DFT results

[RPBE] diffusion of the Si self-interstitial along the coincidence interface of C54 TiSi2(001) with Ru(0001), matched at 1:3 surface cells, rotated by 29.9°, Ru strained by 2% and 1.4%, with a the shortest axis and c the longest (remark: the same calculation in r2SCAN missed its lab check; an idealized interface): segregation energy from the same defect in bulk TiSi2 (negative if bound) = -0.37 eV
[PBEsol] diffusion of the Si self-interstitial along the (101) twin boundary in C54 TiSi2, with a the shortest axis and c the longest (remark: not checked against measurements): segregation energy from the same defect in bulk TiSi2 (negative if bound) = 0.30 eV
[PBEsol] diffusion of the Si self-interstitial along the coincidence interface of C54 TiSi2(001) with bcc Ta(110), matched at 6:15 surface cells, rotated by 10.7°, Ta strained by 1.6% and 0.2%, with a the shortest axis and c the longest (remark: the same calculation in r2SCAN missed its lab check; an idealized interface; metastable, as the host can rebuild around the defect): segregation energy from the same defect in bulk TiSi2 (negative if bound) = -1.89 eV
[rev-vdW-DF2] diffusion of the Si vacancy along the coincidence interface of C54 TiSi2(001) with two sheets of graphene, matched at 1:4 surface cells, rotated by 0.1°, graphene strained by -2.8% and -3.4%, with a the shortest axis and c the longest (remark: the same calculation in r2SCAN missed its lab check; an idealized interface): segregation energy from the same defect in bulk TiSi2 (negative if bound) = -1.76 eV